DFT results

Within PBE0-D3(BJ)//ωB97X-D3(BJ), bond scission in a free CH<sub>3</sub>CHF molecule to form CHF and CH<sub>3</sub> (parent molecule: 1-fluoroethyl radical) (remark: not checked against measurements) is found to have a BDE(0 K) of 4.06 eV.
Within r2SCAN-D4//ωB97X-D3(BJ), the gas-phase dissociation Si(OMe)3(OEt) → Si(OMe)2(OEt) + OCH3 (remark: not checked against measurements) is found to have a BDE(0 K) of 4.96 eV.
the gas-phase dissociation EtCHO → C2H5 + HCO (parent molecule: propanal) was studied in ωB97M-V//ωB97X-D3(BJ) (remark: not checked against measurements), where its BDE(0 K) equals 3.54 eV.
the gas-phase dissociation Et2S → CH3CH2SCH2CH2 + H (parent molecule: diethyl sulfide) was studied in B2GP-PLYP-D3(BJ)//ωB97X-D3(BJ) (remark: not checked against measurements), where its BDE(0 K) equals 4.16 eV.
Within ωB97M-V//ωB97X-D3(BJ), the reaction CrOF<sub>2</sub>(g) → CrOF(g) + F(g) (remark: not checked against measurements) is found to have a BDE(0 K) of 4.87 eV.
Within ωB97M-V//ωB97X-D3(BJ), the gas-phase dissociation IrMe(CO)4 → Ir(CO)4 + CH3 (remark: not checked against measurements) is found to have a BDE(0 K) of 2.37 eV.
Within B2GP-PLYP-D3(BJ)//ωB97X-D3(BJ), bond scission in a free HfF<sub>2</sub>(NH<sub>2</sub>) molecule to form HfF<sub>2</sub> and NH<sub>2</sub> (remark: not checked against measurements; the spin-orbit correction may lower a closed shell slightly too much) is found to have a BDE(0 K) of 4.42 eV.
the reaction TaF<sub>3</sub>Cl<sub>2</sub>(g) → TaF<sub>2</sub>Cl<sub>2</sub>(g) + F(g) was studied in CCSD(T)//ωB97X-D3(BJ) (remark: not checked against measurements), where its BDE(0 K) equals 5.73 eV.
the reaction H<sub>2</sub>CN(g) → HCN(g) + H(g) (parent molecule: methaniminyl radical) was studied in CCSD(T)//ωB97X-D3(BJ) (remark: not checked against measurements), where its BDE(0 K) equals 1.07 eV.
bond scission in a free GaH(PH<sub>3</sub>) molecule to form GaH and PH<sub>3</sub> was studied in r2SCAN-D4//ωB97X-D3(BJ) (remark: not checked against measurements), where its BDE(0 K) equals 0.32 eV.
Within ωB97M-V//ωB97X-D3(BJ), the reaction GeF<sub>4</sub>(PH<sub>3</sub>)(g) → GeF<sub>3</sub>(PH<sub>3</sub>)(g) + F(g) (remark: not checked against measurements) is found to have a BDE(0 K) of 5.07 eV.
Within ωB97M-V//ωB97X-D3(BJ), the gas-phase dissociation Ti(OMe)3(SMe) → Ti(OMe)2(SMe) + OCH3 (remark: not checked against measurements) is found to have a BDE(0 K) of 3.90 eV.
the gas-phase dissociation SiH3(NHMe) → SiH2(NHMe) + H was studied in PBE0-D3(BJ)//ωB97X-D3(BJ) (remark: not checked against measurements), where its BDE(0 K) equals 3.60 eV.
the gas-phase dissociation SnMe3(NH2) → SnMe2(NH2) + CH3 was studied in ωB97M-V//ωB97X-D3(BJ) (remark: not checked against measurements), where its BDE(0 K) equals 2.88 eV.
Within r2SCAN-D4//ωB97X-D3(BJ), the gas-phase dissociation InMe(OMe)2 → InMe(OMe) + OCH3 (remark: not checked against measurements) is found to have a BDE(0 K) of 2.80 eV.
Within PBE0-D3(BJ)//ωB97X-D3(BJ), the reaction BN(g) → N(g) + B(g) (parent molecule: boron mononitride) (remark: not checked against measurements) is found to have a BDE(0 K) of 4.72 eV.
the gas-phase dissociation GeMeF → GeF + CH3 was studied in ωB97M-V//ωB97X-D3(BJ) (remark: not checked against measurements), where its BDE(0 K) equals 2.78 eV.
the gas-phase dissociation imidazole → C3H3N2 (SMILES C1=CN=C[N]1) + H was studied in r2SCAN-D4//ωB97X-D3(BJ) (remark: not checked against measurements), where its BDE(0 K) equals 3.97 eV.
Within PBE0-D3(BJ)//ωB97X-D3(BJ), bond scission in a free GaH<sub>3</sub>(PH<sub>3</sub>) molecule to form GaH<sub>3</sub> and PH<sub>3</sub> (remark: not checked against measurements) is found to have a BDE(0 K) of 0.55 eV.
Within ωB97M-V//ωB97X-D3(BJ), the reaction HCOOH(g) → O<sub>2</sub>CH(g) + H(g) (parent molecule: formic acid) (remark: not checked against measurements) is found to have a BDE(0 K) of 4.76 eV.
the gas-phase dissociation CH4 → CH3 + H was studied in r2SCAN-D4//ωB97X-D3(BJ) (remark: not checked against measurements), where its BDE(0 K) equals 4.25 eV.
Within B2GP-PLYP-D3(BJ)//ωB97X-D3(BJ), the reaction CH<sub>2</sub>Cl(g) → CH<sub>2</sub>(g) + Cl(g) (remark: not checked against measurements) is found to have a BDE(0 K) of 3.98 eV.
the gas-phase dissociation OPh → Ph + O (parent molecule: phenoxyl radical) was studied in ωB97M-V//ωB97X-D3(BJ) (remark: not checked against measurements), where its BDE(0 K) equals 5.50 eV.
Within ωB97M-V//ωB97X-D3(BJ), the gas-phase dissociation GaCl2(NEt2) → GaCl2 + NEt2 (remark: not checked against measurements) is found to have a BDE(0 K) of 3.11 eV.
bond scission in a free SiCl<sub>2</sub>(NH<sub>2</sub>)<sub>2</sub> molecule to form SiCl<sub>2</sub>(NH<sub>2</sub>) and NH<sub>2</sub> was studied in ωB97M-V//ωB97X-D3(BJ) (remark: not checked against measurements), where its BDE(0 K) equals 4.82 eV.
the reaction CoHCl<sub>2</sub>(g) → CoCl<sub>2</sub>(g) + H(g) was studied in r2SCAN-D4//ωB97X-D3(BJ) (remark: not checked against measurements), where its BDE(0 K) equals 1.57 eV.
the gas-phase dissociation Nb(NtBu)(OH) → Nb(NtBu) + OH was studied in B2GP-PLYP-D3(BJ)//ωB97X-D3(BJ) (remark: not checked against measurements; a ground state's spin is unsure), where its BDE(0 K) equals 4.89 eV.
Within ωB97M-V//ωB97X-D3(BJ), the reaction AsOF(g) → AsO(g) + F(g) (remark: not checked against measurements) is found to have a BDE(0 K) of 4.84 eV.
the gas-phase dissociation BH3(NHMe2) → BH2(NHMe2) + H was studied in CCSD(T)//ωB97X-D3(BJ) (remark: not checked against measurements), where its BDE(0 K) equals 4.32 eV.
the gas-phase dissociation Ru(allyl)Br(CO)2 → RuBr(CO)2 + allyl was studied in B2GP-PLYP-D3(BJ)//ωB97X-D3(BJ) (remark: not checked against measurements), where its BDE(0 K) equals 2.55 eV.
the reaction BH<sub>2</sub>F(g) → BHF(g) + H(g) was studied in CCSD(T)//ωB97X-D3(BJ) (remark: not checked against measurements), where its BDE(0 K) equals 4.46 eV.
Within r2SCAN-D4//ωB97X-D3(BJ), the gas-phase dissociation GeH2(OMe2) → GeH2 + Me2O (remark: not checked against measurements) is found to have a BDE(0 K) of 0.77 eV.